When interstitial lithium diffusion in aluminum arsenide (AlAs) (path: the lowest for long-range travel, charge +1) is calculated with DFT-HSE06 (remark: not checked against measurements), the migration barrier is 0.66 eV, the migration volume (positive if pressure raises the barrier) is 2.2 Å³, the slope of the migration barrier with tensile biaxial strain in the (001) plane is -11 meV/%, the slope of the migration barrier with tensile strain under uniaxial stress along [110] (minimum over orientations) is -14 meV/% and the slope of the migration barrier with tensile strain under uniaxial stress along [110] (maximum over orientations) is 3 meV/%.
We ran DFT-r2SCAN on diffusion of the Co vacancy along the coincidence interface of Si-terminated CoSi2(111) with Si-terminated 3C-SiC(111) (coincidence-site match of 9:13 surface cells, θ = 13.9°, SiC strain 1.5%, 1.5%) (remark: this method missed its lab check; an idealized interface) and found that its migration barrier (along [-101]) is 2.65 eV, its migration barrier (along [1-21]) is 2.65 eV, its migration barrier in the easiest direction minus the bulk's is 0.03 eV and its migration barrier in the easiest direction minus the bulk's, plus the segregation energy is -0.85 eV.
We ran DFT-r2SCAN on interstitial indium diffusion in o-hafnium oxide in Pca21 (path: the lowest for long-range travel along one line, charge +3) (remark: depends on the cell's size; not checked against measurements) and found that its migration barrier is 2.40 eV, its migration volume (positive if pressure raises the barrier) is 1.0 Å³, its slope of the migration barrier with tensile biaxial strain in the (001) plane is -8 meV/% and its slope of the migration barrier with tensile strain under uniaxial stress along [100] is -32 meV/%.
When an adsorbed aluminum atom on the Al-terminated surface of (110)-oriented C2/m CuAl (ideally cleaved surface, lowest-energy termination, cell angle β = 125°) is calculated with RPBE (remark: the same calculation in r2SCAN missed its lab check on pure metals' adatoms; this ideal face wouldn't be stable in equilibrium; the path runs obliquely to this direction), the migration barrier (along [1-10]) is 0.47 eV and the migration barrier (across [1-10]) is 0.47 eV.
We ran RPBE on diffusion of the Si vacancy along the coincidence interface of tetragonal MoSi2(110) with β-Si3N4(0001) (coincidence-site match of 3:1 surface cells, θ = 29.9°, Si3N4 strain 3.1%, 2.8%) (remark: the same calculation in r2SCAN missed its lab check; an idealized interface) and found that its migration barrier (along [-111]) is 1.16 eV, its migration barrier (in the plane, perpendicular to [-111]) is 1.16 eV, its migration barrier in the easiest direction minus the bulk's is 0.63 eV and its migration barrier in the easiest direction minus the bulk's, plus the segregation energy is 0.10 eV.
When vacancy-mediated migration of silver in Ti2CN in I41/amd (ordered alloy, substitutional on the Ti site, paired with a Ti vacancy) is calculated with HSE06 on r2SCAN geometries (remark: not checked against measurements; a hybrid on so coarse a k-mesh is unreliable in a metal; activation energies built on it missed their lab check), the migration barrier (within the (001) plane) is 4.72 eV.
When Al on Ni's site paired with one Ni vacancy in NiAl3 in Pnma is calculated with RPBE (remark: the same calculation in r2SCAN missed its lab check on diffusion in compounds; a lower path may exist), the migration barrier (along a) is 2.56 eV, the activation energy of diffusion, formation plus migration (along a, stoichiometric crystal at 300 °C) is 4.92 eV, the migration barrier (along b) is 2.03 eV, the activation energy of diffusion, formation plus migration (along b, stoichiometric crystal at 300 °C) is 4.39 eV, the migration barrier (along c) is 2.56 eV and the activation energy of diffusion, formation plus migration (along c, stoichiometric crystal at 300 °C) is 4.92 eV.
We ran PBEsol on r2SCAN geometries on Ru migration by the vacancy mechanism in W in Im-3m (on W's site, paired with a vacancy of W) (remark: not checked against measurements) and found that its migration barrier (in all three dimensions) is 1.67 eV, its top of the highest hop in which the guest moves (above the lowest guest-vacancy pair) is 1.23 eV and its solute-vacancy binding energy (positive if they attract) is 0.50 eV.
We ran DFT-PBEsol on diffusion of the Co self-interstitial along the Σ5 (310)[001] symmetric tilt grain boundary in fluorite CoSi2 (remark: not checked against measurements) and found that its migration barrier (along [001]) is 2.24 eV, its migration barrier (along [1-30]) is 2.24 eV, its migration barrier in the easiest direction minus the bulk's is -0.35 eV and its migration barrier in the easiest direction minus the bulk's, plus the segregation energy is -0.48 eV.
We ran DFT-HSE06 on interstitial palladium diffusion in alpha-quartz silica (path: the lowest for long-range travel along one line, charge 0) (remark: not checked against measurements) and found that its migration barrier is 0.02 eV.
We ran DFT-PBEsol on a missing aluminum atom (v_{Al}) in LaAl2 in Fd-3m (remark: the same calculation in r2SCAN missed its lab check on diffusion in compounds) and found that its migration barrier is 0.87 eV and its activation energy of diffusion, formation plus migration (stoichiometric crystal at 300 °C) is 2.34 eV.
We ran RPBE on r2SCAN geometries on Cu migration by the vacancy mechanism in V2N in P-31m (on V's site, paired with a vacancy of V) (remark: not checked against measurements; activation energies built on it missed their lab check) and found that its migration barrier (within the (001) plane) is 2.65 eV, its upper bound on the migration barrier (in all three dimensions) is 2.71 eV and its top of the highest hop in which the guest moves (above the lowest guest-vacancy pair) is 0.71 eV.